Simulation summary

CaCN₂ (No. 166); HSE06 with spin-orbit coupling where it matters, over all directions; electron effective mass m*: 0.60 m₀
Sc₁₆RuMo₇O₄₈ (No. 69); r2SCAN (remark: the magnetic order is undecided); largest local moment: 1.09 μ_B; μ0M: 0.03 T; FM stabilisation energy against the most favourable competing order: 0.0 meV per magnetic atom
Ca₅BC₄Cl₃ (No. 63); the study of doping limits (r2SCAN+rVV10, against HSE06's band edges); CBM energy minus n-type Fermi-level pinning energy: -0.36 eV; EF − EV at the p-type doping limit: 0.77 eV
CdBeSe₂ (No. 122); r2SCAN+rVV10; E_f: -0.81 eV per atom